Computed values

Si on Hf's site near the interface of orthorhombic Hf0.5Zr0.5O2(100) on amorphous SiO2, 0.1 Å into the amorphous SiO2 from interface 1, at a site bonded to 6 O; r2SCAN (remark: one site in one model; includes a wider rearrangement of the stack; not converged with the cell's size; the same calculation in HSE06 missed its lab check); Fermi energy, from the orthorhombic Hf0.5Zr0.5O2 VBM, at which charge states 0 and -2 are equally stable 4.24 eV